First-principles data

At the HISS level, LaZnSi (I41md) shows a volume of 22.5 Å³/atom.